formula, symmetry, theory, remark, result
Cu₄O(SO₄), I4̄, r²SCAN+D4, -, V/N 12.1 Å³/atom
tetragonal Sr₂MgTeO₆, -, HSE06, -, V/N 12.4 Å³/atom
Nb4CoP, P4/mcc, r2SCAN, -, ΔH_f -0.45 eV per atom
Nb3Pd8In7, P4/mmm, "r²SCAN, from the optical spectrum", -, intraband plasma energy ħω_p 5.34 eV
LaCeTaO₆, P321, r2SCAN, -, ΔH_f -3.49 eV per atom
UO₂Br₂, Cmmm, "r²SCAN+rVV10 with independent particles and HSE06's gap, at 589 nm", -, double refraction at 589 nm (if that is longer than the direct-gap wavelength) 0.265; real part of the refractive index at 589 nm (provided the direct gap exceeds the photon energy) 2.02
TlLuW₂O₈, P3̄m1, r²SCAN+rVV10, without LO-TO splitting, highest Γ-point phonon frequency 1009 cm^-1
ScOI, P4/nmm, HSE06+D3, -, ΔH_f -2.75 eV per atom
YGaI, P3̄m1, r²SCAN+rVV10, -, V/N 28.7 Å³/atom
ZrRuAs, P6̄2m, PBEsol, -, frequency of the lowest Γ-point optical mode 26 cm^-1; frequency of the highest optical mode at q = 0 neglecting LO–TO splitting 268 cm^-1
ZnBe4Se5, I-4m2, r2SCAN, -, magnetic moment per atom 0.00 μB per atom
Cs₂Nb₃Sn₅Br, P3̄m1, r2SCAN, -, ΔH_f -0.38 eV per atom
NaNbTe₂, P6̄m2, r²SCAN+rVV10, -, ΔH_f -0.73 eV per atom
Pd5HgIn4, R-3m, LDA, -, 58.4 nm reflectivity calculated with time-dependent DFT 5.7 %; 30.4 nm reflectivity calculated with time-dependent DFT 1.48 %; 1/α at 58.4 nm (TDDFT) 9.9 nm; 1/α at 30.4 nm (TDDFT) 10.6 nm
SrLaTi₂O₆, I4̄2m, r2SCAN, -, V/N 12.0 Å³/atom
Na₃LiTi₂O₆, P1, HSE06, -, V/N 12.6 Å³/atom
NaPdH2, R-3m, r2SCAN, -, crystallographic density D_x 4.83 g/cc; decomposition energy (negative if stable) 210 meV atom⁻¹; cohesion energy 2.55 eV per atom; density of states at the Fermi level 0.11 per eV per atom
Hf3Ir5B2, P4/mbm, time-dependent r²SCAN, -, main EELS peak energy (TDDFT) 25.3 eV
YNi3H, P63/mmc, r2SCAN, -, magnetic moment per atom 0.00 μB per atom
chalcopyrite GaAlAs2, I-42d, optB86b-vdW, -, theoretical band gap E_g 1.12 eV
Sc₂Fe₃Ga, P6₃/mmc, r²SCAN+rVV10, -, ΔH_f -0.30 eV per atom
KVBr₆, R3̄, r²SCAN+rVV10, -, total (electronic + ionic) dielectric constant 29.6
RaBiO₂Br, Cmcm, DD-r²SCANH with spin-orbit coupling, -, theoretical band gap E_g 4.78 eV
NaLiZn₂Sb₂, I4̄2d, r2SCAN, -, magnetic moment per atom 0.00 μB per atom
AgLuS2, I41md, r²SCAN+rVV10, -, crystallographic density D_x 6.97 g/cc; decomposition energy (negative if stable) 17 meV atom⁻¹; cohesion energy 4.98 eV per atom
CuInCl₂, I4̄m2, r2SCAN, -, magnetic moment per atom 0.00 μB per atom
SrCo₂GeSi, I4mm, PBEsol, -, electrical resistivity of a square nanowire 8 nm wide at 300 K 25.2 μΩ-cm
CaNbVO₆, P1, r²SCAN+rVV10, -, magnetic moment per atom 0.00 μB per atom
KAs₄O₆Br, P6/mmm, r²SCAN+rVV10, without LO-TO splitting, highest Γ-point phonon frequency 810 cm^-1
CoSbTe, P213, r2SCAN, -, magnetic moment per atom 0.00 μB per atom
Li2PbZrF8, I-4, r2SCAN, -, compression modulus 75 GPa
Cs₃Cd₄As₄, Pmm2, r2SCAN, -, ΔH_f -0.44 eV per atom